- 0°-aligned SnSe2-on-ZrSe2 heterobilayer in the AbC AbC registry, stacking sequence read from the bottom up, capital letters denote anions, lattice-matched by strain: r2SCAN+rVV10 (remark: not checked against measurements) distance from the top atomic plane of the lower layer to the bottom atomic plane of the upper layer 3.096 angstrom, electrostatic potential difference (vacuum above minus vacuum below) -11.6 mV, wavenumber of the rigid-layer shear mode 15.8 cm-1, interlayer breathing mode of rigid layers 29.1 cm-1, electron transfer from the bottom layer to the top layer 0.92 ×10¹² cm⁻²
- N at the Σ9 (221)[1-10] symmetric tilt grain boundary in fcc Rh, interstitial, 1.15 solute atoms per nm²: r2SCAN shortest N-Rh contact 1.99 angstrom, q_Bader(N solute) -0.84 e, increase in normal expansion over the pure, solute-free grain boundary 0.05 angstrom
- e + SiH2(SH) → SH + SiH2+ + 2e (dissociative ionization, gas phase): ωB97M-V//ωB97X-D3(BJ) (remark: not checked against measurements) reaction threshold energy from thermochemistry at 0 K 11.79 eV
- InGaZnO4 in a low-density amorphous state at 4.75 g/cm³, O atom (neighbours In at 2.16 Å (which has 5 O), Zn at 2.18 Å (4 O), In at 2.24 Å (5 O), In at 2.26 Å (6 O)), defect-free cell from quench 1, reconstructed into a lower-energy geometry, 1 eV spectral smearing, energy scale anchored to the experimental peak of ZnO: LAK with a full core hole on r2SCAN geometries (remark: not checked against measurements; a learned potential made the glass) oxygen K-edge photoabsorption cross section at peak 1 of 3 0.92 Mb, O K-edge XAS peak cross-section (peak 2 of 3) 0.92 Mb, σ_abs at the 3rd of 3 O K-edge peaks 0.39 Mb
- aqueous complex-formation reaction Cu(H2O)4⁺ + C7H5O2⁻ = Cu(C7H5O2)(H2O)⁰ + 3 H2O, ligand, in any protonation state: benzoate: ωB97M-V/SMD//B3LYP-D4 with 12 explicit outer waters (remark: this method missed its lab check; the method's mean absolute error on like measurements is 1.8 log units) log stability constant (log₁₀ K) at 25 °C 1.2, standard Gibbs energy of reaction (ΔrG°) at 25 °C -6.6 kJ mol⁻¹
- polar orthorhombic (Pca21) ZrO2 with Nd on 6.25% of the cation sites and compensating vacancies on 1.56% of the O sites, (111) film at 0% biaxial strain, one quasi-random Zr30Nd2O63 cell, single domain, axis 1 the long one and 3 along the polarization as counted from fluorite: r2SCAN (remark: not checked against measurements) stiffness coefficient C11 326 GPa, stiffness coefficient C22 361 GPa, stiffness coefficient C33 360 GPa, stiffness coefficient C23 120 GPa, stiffness coefficient C13 100 GPa, stiffness coefficient C12 127 GPa
- the reaction COOH* → COH* + O* on Ir(211): harmonic transition-state theory on optB88-vdW//rev-vdW-DF2 (remark: the same calculation in rev-vdW-DF2 missed its lab check on barriers) decadic logarithm of the forward rate coefficient in s⁻¹ at 200 °C -3.4, decadic logarithm of the forward rate coefficient in s⁻¹ at 300 °C -0.6, decadic logarithm of the forward rate coefficient in s⁻¹ at 400 °C 1.3, log10 of the backward rate constant in site⁻¹ s⁻¹ at 300 °C and unit coverages -2.1
- aqueous cleavage of the Ge-S bond of Ge(OH)3-SGeH3 (a cluster model of sulfur-passivated germanium) by water, alt. to lowest path found, associative mechanism, pure H₂O, 3 additional explicit H₂O: ωB97M-V/SMD//B3LYP-D4 (remark: this method missed its lab check) Gibbs energy of activation at 25 °C taken as the largest increase from the reactants or any preceding minimum 91.4 kJ mol⁻¹